Computed values

- WMo3S4Se4 in Pmm2, neutral selenium vacancy defect (next to 2 Mo and 1 W), cell size N_atoms = 24: r²SCAN+rVV10 average outward displacement of the defect's nearest neighbors -0.049 Å, maximum host-atom displacement Δr_max 0.074 Å
- YNi3Ga2 in P6/mmm: r2SCAN N(E) within ~0.4 eV of EF 0.520 states/eV per atom
- Ba6Mg2In in Fmmm, (1 0 0) surface, 9.1 Å thick film: HSE06 (remark: doubtful: it includes the strain energy of another functional's geometry) surface formation energy 0.4 J/m^2
- Pb5HgSe6 in C2/m: PBEsol atomic volume 28 Å3/atom
- BaZrPd2Sb2 in P-3m1: PET-OMat-S (machine-learned potential) formation energy from the elements -0.9 eV/atom
- KC in I41/acd, silicon-on-carbon substitution, substitution level 1/16: N12 (remark: doubtful: it includes the strain energy of another functional's geometry) substitution energy 1.7 eV
- Ni8Au3 in C2/m: optPBE-vdW net spin moment 0.4 μB per atom
- MgCe2Si2 in P4/mbm, zinc-on-magnesium substitution, substitution level 1/6: PBEsol substitution energy 0.3 eV
- Zr4CoPd in P4/mcc: r2SCAN N(E) within ~0.4 eV of EF 1.057 states/eV per atom
- RhTeS2 in R-3m: r²SCAN+SOC formation energy from the elements -0.4 eV/atom
- In3Sb2 in P-3m1: r2SCAN a 4.916 Å, c-axis lattice parameter 7.431 Å, mass density 6.278 g/cm^3, average nearest-neighbor distance 3.054 Å, shortest interatomic distance 2.988 Å
- barium titanate (BaTiO3) in C2221, nickel-on-titanium substitution (site 1 of 2), substitution level 1/6: PBE0 computed widest DOS gap near the Fermi level EF 3.104 eV, computed energy of the lowest unoccupied state relative to the highest occupied state 3.104 eV [measured: undoped BaTiO3 (P4mm): band gap 3.25 eV]
- Sc5CN4 in I4/m, (0 0 1) surface, 4.5 Å thick film: HSE06 (remark: doubtful: it includes the strain energy of another functional's geometry) surface formation energy 1.3 J/m^2
- HfZr2S6 in R-3, tin-on-hafnium substitution, substitution level 1/4: rVV10 substitution energy 4.2 eV
- CdInAsS in R3m, (11-20) surface, 12.7 Å thick film: HISS computed E_gap 2.0 eV
- ordered Mg0.5Hg0.5Se in Cm: MS1 formation energy from the elements -0.8 eV/atom
- NiAlCu3 in Cm: HISS N(E) within ~0.4 eV of EF 0.265 states/eV per atom
- V2IrRh5 in Amm2: PET-OMAD-S (machine-learned potential) B0 278 GPa
- NaIrPb2O6 in R3, neutral sodium vacancy defect, cell size N_atoms = 40: r2SCAN average outward displacement of the defect's nearest neighbors 0.028 Å, maximum host-atom displacement Δr_max 0.286 Å
- FeCo4Ni3 in Pm: EAM (force field) atomic volume 11 Å3/atom
- Rb2NiSb2, (100) film, about 7 Å thick (on the ordered crystal's own axes): HSE06 computed min. direct gap 1.562 eV
- AlB2-type ZrB2 in P6/mmm: r²SCAN+rVV10 N(E) within ~0.4 eV of EF 0.099 states/eV per atom
- W in Im-3m, Pd substituting for W, 1 in 32: HSE06 N(E) within ~0.4 eV of EF 0.362 states/eV per atom
- MnPd6In in P4/mmm: rMS-RPBEl N(E) within ~0.4 eV of EF 0.793 states/eV per atom, electron spin polarization in an energy window around EF -1.67 %, largest local magnetic moment (spin contribution) 4.039 Bohr magnetons
- thortveitite-type yttrium disilicate, tellurium-on-silicon substitution, substitution level 1/6: r2SCAN a 6.945 Å, unit cell dimension b 9.047 Å, c-axis lattice parameter 4.786 Å, ⟨dNN⟩ (dopant site, 4-fold coordination) 1.955 Å, volume change per atom 1.892 %
- RhAsP in P21/c, (0 0 1) surface, 8.2 Å thick film: PET-OMAD-S (machine-learned potential) surface formation energy 1.2 J/m^2
- Sr4AuZn3 in Pmm2, neutral Zn vacancy (site 3 of 3), 32-atom cell: r2SCAN maximum host-atom displacement Δr_max 0.156 Å
- In3Se4 in R-3m, sodium-on-indium substitution (6-fold site), substitution level 1/12: r2SCAN (remark: doubtful: it includes the strain energy of another functional's geometry) substitution energy -1.4 eV
- CoO8Cl2 in R-3: HSE06 computed E_gap 4.9 eV
- Al4N3P in Pm, oxygen-on-nitrogen substitution (site 2 of 3), substitution level 1/12: PBEsol substitution energy -0.7 eV
- MgBe2P2 in P-3m1, (11-20) surface, 7.3 Å thick film: PBEsol surface formation energy 1.0 J/m^2
- ordered Ga0.25Al0.75Sb in Amm2, neutral antimony self-interstitial, cell size N_atoms = 32: r2SCAN maximum host-atom displacement Δr_max 1.883 Å